Simulation summary

purple plague (AuAl2) (Fm-3m) | r²SCAN | transparency bandwidth above the lowest plasmon energy: 0.00 eV | width of the energy window where the principal components of Re ε differ in sign: 0.00 eV | L* value: 65 | yellowness (b*): 5 | smallest principal value of ħω_p: 7.72 eV | second-highest principal plasma energy divided by the highest: 1
F6 Ni2 Rb1 (Fd-3m) | r²SCAN | transparency bandwidth above the lowest plasmon energy: 1.74 eV | width of the energy window where the principal components of Re ε differ in sign: 0.00 eV | chroma: 23 | L* value: 11 | CIELAB red–green component: 3 | yellowness (b*): -23
P1 S2 Tb3 (Immm) | r²SCAN | transparency bandwidth above the lowest plasmon energy: 0.18 eV | width of the energy window where the principal components of Re ε differ in sign: 0.00 eV | chroma: 55 | L* value: 54 | CIELAB red–green component: 51 | yellowness (b*): 20
K3 Mo2 O7 (I4/mmm) | r2SCAN+rVV10 | transparency bandwidth above the lowest plasmon energy: 1.44 eV | width of the energy window where the principal components of Re ε differ in sign: 0.71 eV | chroma: 16 | L* value: 44 | CIELAB red–green component: 0.00 | yellowness (b*): -16
Al1 Cu3 Li8 Si4 (P-43m) | r²SCAN | transparency bandwidth above the lowest plasmon energy: 0.22 eV | width of the energy window where the principal components of Re ε differ in sign: 0.00 eV | chroma: 15 | L* value: 63 | CIELAB red–green component: -7 | yellowness (b*): -13
In6SnS8 (Fm-3m) | r2SCAN+rVV10 | transparency bandwidth above the lowest plasmon energy: 0.51 eV | width of the energy window where the principal components of Re ε differ in sign: 0.00 eV | chroma: 38 | L* value: 40 | CIELAB red–green component: 27 | yellowness (b*): -27
Ba1 Bi4 K1 O12 Sr2 (P1) | r²SCAN | transparency bandwidth above the lowest plasmon energy: 0.00 eV | width of the energy window where the principal components of Re ε differ in sign: 0.00 eV | chroma: 12 | L* value: 39 | CIELAB red–green component: -5 | yellowness (b*): -10
Cu2 Ge1 Mg2 Sn1 (P-4m2) | r²SCAN | transparency bandwidth above the lowest plasmon energy: 0.00 eV | width of the energy window where the principal components of Re ε differ in sign: 0.00 eV | chroma: 55 | L* value: 56 | CIELAB red–green component: 50 | yellowness (b*): -21
S1 Ta1 (P-6m2) | r²SCAN | transparency bandwidth above the lowest plasmon energy: 0.00 eV | width of the energy window where the principal components of Re ε differ in sign: 0.00 eV | chroma: 17 | L* value: 62 | CIELAB red–green component: 12 | yellowness (b*): -12
S5 Zr4 (C2/m) | r²SCAN | transparency bandwidth above the lowest plasmon energy: 0.00 eV | width of the energy window where the principal components of Re ε differ in sign: 0.39 eV | chroma: 17 | L* value: 85 | CIELAB red–green component: -4 | yellowness (b*): 17
Ca3 O4 Y1 (R-3m) | r²SCAN | transparency bandwidth above the lowest plasmon energy: 3.15 eV | width of the energy window where the principal components of Re ε differ in sign: 0.96 eV | chroma: 75 | L* value: 60 | CIELAB red–green component: 48 | yellowness (b*): 57
CaAlZr6N8 (P3m1) | r²SCAN | transparency bandwidth above the lowest plasmon energy: 0.34 eV | width of the energy window where the principal components of Re ε differ in sign: 0.43 eV | chroma: 77 | L* value: 90 | CIELAB red–green component: -5 | yellowness (b*): 76